{"formula": "Hf4LiCu", "sg": "Cmmm", "xc": "HSE06", "remark": "without LO-TO splitting", "highest zone-center phonon [cm-1]": 434}